{"compound": "L12 ZrPt3", "method": "PBE", "magnetic moment [Bohr magnetons per atom]": 0.00}
{"compound": "orthorhombic TaCoP", "space_group": "Pnma", "method": "r2SCAN", "magnetic moment [Bohr magnetons per atom]": 0.24}
{"compound": "tetragonal ScFe2Ge2", "space_group": "I4/mmm", "method": "r2SCAN", "magnetic moment [Bohr magnetons per atom]": 1.05}
{"compound": "monoclinic NiMn2Cr2Se6", "space_group": "C2/m", "method": "r2SCAN", "magnetic moment [Bohr magnetons per atom]": 1.27}
{"compound": "tetragonal BaSe3", "space_group": "P-42_1m", "method": "HSE06", "magnetic moment [Bohr magnetons per atom]": 0.00}
{"compound": "tetragonal Cs2CdTe4", "space_group": "I-42d", "method": "r2SCAN+rVV10", "magnetic moment [Bohr magnetons per atom]": 0.00}
{"compound": "trigonal LiYTe2", "space_group": "P-3m1", "method": "r2SCAN+rVV10", "magnetic moment [Bohr magnetons per atom]": 0.00}
{"compound": "Mg7Al2O10", "space_group": "P2/m", "method": "r2SCANh", "magnetic moment [Bohr magnetons per atom]": 0.00}
{"compound": "trigonal Ca2SnBr6", "space_group": "P-3m1", "method": "r2SCAN+rVV10", "magnetic moment [Bohr magnetons per atom]": 0.00}
{"compound": "Mn3S4", "space_group": "C2/m", "method": "r2SCAN", "magnetic moment [Bohr magnetons per atom]": 0.00}
{"compound": "hexagonal EuAuSi", "space_group": "P-6m2", "method": "r2SCAN", "magnetic moment [Bohr magnetons per atom]": 0.00}
{"compound": "triclinic CoTiO2(OH)3", "space_group": "P1", "method": "r2SCAN+rVV10", "magnetic moment [Bohr magnetons per atom]": 0.00}
{"compound": "tetragonal EuTa2Os4Si2", "space_group": "I4/mmm", "method": "r2SCAN", "magnetic moment [Bohr magnetons per atom]": 0.00}
{"compound": "YAlCrS4", "space_group": "I-4", "method": "r2SCAN+rVV10", "magnetic moment [Bohr magnetons per atom]": 0.00}
{"compound": "monoclinic V12O29(O2)", "space_group": "Pm", "method": "r2SCAN+U", "magnetic moment [Bohr magnetons per atom]": 0.00}
{"compound": "tetragonal CaPr2S4", "space_group": "I-42d", "method": "r2SCAN", "remark": "4f moments left out", "magnetic moment [Bohr magnetons per atom]": 0.00}